| crystal | case | method | remark | distance from the projectile to the nearest atom at 15.5 fs [angstrom] |
|---|---|---|---|---|
| 1L-WSe2 | one impact of a neutral 25 eV H atom, normal impact, line of incidence missing the top Se by 0.51 Å and the W 1.7 Å below the top by 1.48 Å, substrate at 0 K, z measured downward from the highest host atom, z < 0 above | r2SCAN molecular dynamics | the pseudopotentials make the closest collision's repulsion too low; one trajectory, not a mean | 3.40 |